We ran rev-vdW-DF2//r²SCAN+rVV10 on RuO4 adsorbed on AlN(0001) with 3/4 ML NH$_2$ and 1/4 ML NH$_3$ on the top-layer Al atoms (1.00 nm² periodic slab model) (remark: not checked against measurements; the polar slab has an unscreened field) and found that its adsorption energy for molecular (undissociated) adsorption, negative if favourable is -0.40 eV. We ran r²SCAN on an O atom (bonded to 1 Ga and 3 Zn; 3.48 Å from the defect) at interstitial H (charge +1; as a hydroxyl; nearest metals Ga at 2.4 Å, Zn at 2.4 Å, Ga at 2.6 Å, In at 2.9 Å and Ga at 3.1 Å) in amorphous indium gallium zinc oxide with an atomic ratio of In:Ga:Zn = 1:3:6 (remark: such values missed their lab check; a learned potential made the glass) and found that its C_Q (e²qQ/h) of ¹⁷O is -1.93 MHz and its asymmetry parameter of the nuclear quadrupole interaction is 0.69. We ran HSE06 on r²SCAN geometries on a Zn atom (neighbours O at 1.96, 1.96, 1.98 and 2.08 Å; nearest metal In at 2.88 Å; 2.36 Å from the defect) at interstitial H (charge +1; as a hydroxyl; nearest metals Zn at 2.3 Å, Zn at 2.4 Å, In at 2.6 Å, In at 2.6 Å and In at 2.8 Å) in amorphous indium gallium zinc oxide with an atomic ratio of In:Ga:Zn = 3:1:2 (remark: such values missed their lab check; a learned potential made the glass) and found that its ⁶⁷Zn quadrupolar coupling constant C_Q is -21.0 MHz and its asymmetry parameter of the nuclear quadrupole interaction is 0.67. We ran r²SCAN+rVV10 on Ta in place of Hf paired with N in place of O at the 180° domain wall on (010) in polar orthorhombic (Pca21) Hf0.5Zr0.5O2 (with the tetragonal pattern reversed and the polar layers in register, which is locally Pbca, cations ordered in planes that alternate along c, charge 0, defect at (0, 0, 0) and (0.25, -0.25, 0.25) of the non-polar parent's cell, 3-fold O site, one defect per 53 Å² of wall) and found that its shortest bond length of Ta at its most favourable position at the domain wall is 1.90 angstrom, its Ta Bader charge at the energetically favored wall site is 2.90 e, its shortest bond length of N at its most favourable position at the domain wall is 1.90 angstrom, its N Bader charge at the energetically favored wall site is -1.60 e, its shortest bond length of Ta in the energetically favored domain is 1.92 angstrom and its net Bader charge of Ta in the lower-energy domain is 2.92 e. When NH$_3$-mediated Si–O bond scission in the SiO$_2$ model cluster Si(OH)$_3$-OSi(OH)$_3$ in water (3 additional explicit water molecules, 1 M etchant, associative mechanism) is calculated with ωB97M-V/C-PCM//B3LYP-D4 (remark: this method missed its lab check), the activation free energy at 25 °C (largest rise from the reactants or any earlier minimum) is 100.1 kJ mol⁻¹ and the log₁₀(k$_{TST}$/s⁻¹) per bond (25 °C, [etchant] = 1 M) is -4.8. When Li incorporated on the In sublattice in c-In$_2$O$_3$ (Wyckoff 24d, CN = 6 (O), d$_{avg}$ = 2.19 Å) is calculated with r²SCAN (remark: this charge state isn't settled), the QTAIM charge of the Li atom with the defect in the +2 charge state is 0.90 e and the QTAIM charge of the Li atom with the defect in the +1 charge state is 0.91 e. We ran r²SCAN on Sc at the Σ9 (114)[1-10] symmetric tilt grain boundary in bcc Mo (substituting on the most compressed Mo site, one solute atom per 0.84 nm²) (remark: this method missed its lab check) and found that its impurity segregation energy with respect to the substitutional position in bulk Mo (negative = attractive) is 0.73 eV. We ran scalar-relativistic r²SCAN on the Cr + Os system (two neutral atoms in free space) (lowest state found, classical two-body scattering using the repulsive portion of V(R), COM collision energy) (remark: not checked against measurements) and found that its transport cross section at 100 eV is 3.90 Å², its transport cross section at 300 eV is 2.61 Å², its transport cross section at 1000 eV is 1.53 Å² and its transport cross section at 3000 eV is 0.844 Å². We ran PBEsol on HSE06 geometries on Fe on Si's site in 4H-SiC (P63mc) (4H polytype, charge +1, spin 3/2, on the hexagonal site of Si, about C3v symmetry, nucleus: Si with 4 C at 1.88 to 1.89 Å, 3.08 Å from the atom with the most spin, mean of 3 alike) (remark: the ground state is unsure; not a gapped ground state in this method; the isotropic part lacks core polarization) and found that its ²⁹Si a$_{iso}$ is -1.53 MHz and its anisotropic ²⁹Si hyperfine constant b (A∥ = a + 2b) is -1.00 MHz. When the reaction O-[C5H13O2Si]* + MoO2Cl2 → O-MoO2Cl* + [C5H13O2Si]Cl at a full inhibitor layer of trimethoxy(propyl)silane (bound by Si(nPr)(OMe)3 + H* → SiC5H13O2* + CH4O; 1.6 per nm²), less one molecule per cell, on a-Ta$_2$O$_5$ slab with 4.7 surface OH per nm² (1.27 nm² periodic slab model) is calculated with r²SCAN+rVV10 (remark: an unconfirmed saddle; one patch of a glass that a learned potential made; the slab has a lower form), the length of the reacting Si–Cl bond in the transition-state structure is 2.07 angstrom, the length of the reacting Mo–O bond in the transition-state structure is 1.83 angstrom, the length of the reacting Si–O bond in the transition-state structure is 2.07 angstrom and the length of the reacting Mo–Cl bond in the transition-state structure is 3.76 angstrom. We ran rev-vdW-DF2//r²SCAN+rVV10 on the reaction [CH3O3S]* + Ru(EtCp)2 → EtCp* + [CH3O3S]Ru(EtCp)* (Ru(EtCp)2 = bis(ethylcyclopentadienyl)ruthenium) at a full inhibitor layer of methanesulfonic acid (bound by MeSO3H → CH3SO3* + ½ H2; 5.7 per nm²), less one molecule per cell, on pristine Ru(0001) (1.57 nm² periodic slab model) (remark: not checked against measurements; from a constrained structure, not a true saddle) and found that its saddle-point energy relative to the isolated reactants is 6.79 eV and its transition-state energy relative to the adsorbed state is 7.51 eV. We ran scalar-relativistic r²SCAN on an isolated pair of neutral Ni and Sr atoms (lowest electronic state found, spin-unrestricted) and found that its net unpaired electron count at an internuclear distance of 0.25 Å is 0.00, its net unpaired electron count at an internuclear distance of 0.3 Å is 2, its net unpaired electron count at an internuclear distance of 0.35 Å is 2, its net unpaired electron count at an internuclear distance of 0.4 Å is 2, its net unpaired electron count at an internuclear distance of 0.45 Å is 2 and its net unpaired electron count at an internuclear distance of 0.5 Å is 2. We ran r²SCAN+rVV10 on the reaction Si-CH3 + H2O → Si-OH + CH4 of one molecule with one Si-CH3 bond in amorphous porous organosilicate (SiCOH) with a 2:3 molar ratio of methyl groups to silicon (Si$_{27}$C$_{18}$O$_{45}$H$_{54}$ structural model) (molecule alongside one representative 1.84 Å linkage but not yet reacted, for attack on Si (linked to 3 O, 1 C) with C leaving (linked to 3 H, 1 Si, at 111°/111°/112° to the bond)) (remark: the glass is a bond-switching model) and found that its Bader effective charge of the Si being attacked is 3.17 e, its q$_{Bader}$(leaving C) is -0.74 e, its net Bader charge on the reacting molecule's O is -1.28 e and its net Bader charge on the transferring H is 0.63 e. When the reaction Ru(EtCp)2 → Ru(EtCp)* + EtCp* (Ru(EtCp)2 = bis(ethylcyclopentadienyl)ruthenium) at a full inhibitor layer of aniline (bound by aniline → C6H6N* + ½ H2; 5.4 per nm²) on pristine Cu(111) (surface cell area 1.48 nm², p = 10 Pa) is calculated with transition-state theory on rev-vdW-DF2//r²SCAN+rVV10 (remark: not checked against measurements; a surface atom is drawn up, over an unknown barrier; from a constrained structure, not a true saddle; the final products' energy is unknown; with estimated vibrations), the log10 of the net rate per site in s⁻¹ at 150 °C, ignoring competing reactions is -38.0, the log10 of the net rate per site in s⁻¹ at 250 °C, ignoring competing reactions is -30.8 and the log10 of the net rate per site in s⁻¹ at 350 °C, ignoring competing reactions is -25.9. We ran r²SCAN on an O atom (bonded to 3 In; 3.98 Å from the defect) at an O vacancy (charge +2; the missing O was bonded to 4 In; nearest metals In at 2.1 Å, In at 2.3 Å, In at 2.7 Å, In at 2.9 Å and In at 3.2 Å) in amorphous indium gallium zinc oxide with an atomic ratio of In:Ga:Zn = 10:1:1 (remark: not checked against measurements; a learned potential made the glass; without the cell's charged background, about 0.2 eV higher per unit of positive charge; with the core hole its sign may differ) and found that its initial-state O 1s core-level shift (CLS) from the mean O binding energy in the defect-free film is -0.06 eV and its initial-state O 1s core-level shift (CLS) from the same atom's binding energy in the pristine structure is -0.04 eV. We ran r²SCAN on an O atom (bonded to 2 In and 1 Ga; 2.58 Å from the defect) at an O vacancy holding one H (charge -1; as H on metal; the missing O was bonded to 1 In and 3 Zn; nearest metals In at 1.4 Å, Zn at 2.2 Å, Zn at 2.4 Å, Zn at 3.0 Å and In at 3.2 Å) in InGaZnO$_4$ in the amorphous state (remark: such values missed their lab check; a learned potential made the glass; metals trap two of the electrons, and in HSE06 such forms are almost never as stable as charge +1; includes a lasting rearrangement of the glass) and found that its C_Q (e²qQ/h) of ¹⁷O is 3.54 MHz and its asymmetry parameter of the nuclear quadrupole interaction is 0.65.